First-principles data

Formula & System & Theory & Remark & ⁶⁹Ga isotropic hyperfine coupling constant [MHz] & Principal value of A(⁶⁹Ga) with the smallest magnitude [MHz] & Intermediate-magnitude ⁶⁹Ga A-tensor principal component [MHz] & Largest-magnitude principal value of the ⁶⁹Ga hyperfine tensor [MHz] \\
\hline
low-density a-InGaZnO₄ (ρ = 5.53 g/cm³) & Ga atom (neighbours O at 1.85, 1.86, 1.89 and 2.10 Å; nearest metal Ga at 2.86 Å; 1.85 Å from the defect) with the most spin in its sphere at an O vacancy (charge +1; the missing O was bonded to 1 In, 1 Ga and 2 Zn; nearest metals Ga at 1.8 Å, Zn at 2.0 Å, In at 2.3 Å, Zn at 2.6 Å and Ga at 3.5 Å) & HSE06 on r2SCAN geometries & not checked against measurements; a learned potential made the glass; this method's Ga and In couplings were 30 to 70% too small in two measured radicals; the isotropic part lacks core polarization; this form is never the stable one in HSE06 & 836 & 805 & 807 & 897 \\
amorphous Ga-Zn oxide (Ga:Zn = 1:1) & Ga atom (neighbours O at 1.84, 1.85 and 1.87 Å; nearest metal Zn at 2.58 Å; 1.48 Å from the defect) with the most spin in its sphere at an O vacancy (charge +1; the missing O was bonded to 2 Ga and 1 Zn; nearest metals Ga at 1.5 Å, Ga at 2.0 Å, Zn at 2.1 Å, Ga at 3.3 Å and Ga at 3.4 Å) & LAK on r2SCAN geometries & not checked against measurements; a learned potential made the glass; the isotropic part lacks core polarization; this form is never the stable one in HSE06 & 1430 & 1348 & 1352 & 1590 \\
amorphous indium gallium oxide with an atomic In:Ga ratio of 1:5 & Ga atom (neighbours O at 1.82, 1.84, 1.86 and 1.91 Å; nearest metal Ga at 3.05 Å; 3.73 Å from the defect) at an O vacancy (charge +1; the missing O was bonded to 1 In and 2 Ga; nearest metals Ga at 1.6 Å, Ga at 1.7 Å, In at 2.6 Å, Ga at 3.3 Å and In at 3.7 Å) & LAK on r2SCAN geometries & not checked against measurements; a learned potential made the glass; the isotropic part lacks core polarization; this form is never the stable one in HSE06 & 68.5 & 64.4 & 64.9 & 76.3 \\
amorphous gallium zinc oxide with an atomic Ga:Zn ratio of 5:1 & Ga atom (neighbours O at 1.84, 1.87, 1.91, 1.97 and 2.08 Å; nearest metal Ga at 2.89 Å; 4.48 Å from the defect) at an O vacancy (charge +1; the missing O was bonded to 1 Ga and 2 Zn; nearest metals Ga at 1.9 Å, Zn at 2.3 Å, Zn at 2.5 Å, Ga at 3.3 Å and Ga at 3.5 Å) & LAK on r2SCAN geometries & not checked against measurements; a learned potential made the glass; the isotropic part lacks core polarization; this form is never the stable one in HSE06 & 33.5 & 31.3 & 32.0 & 37.1 \\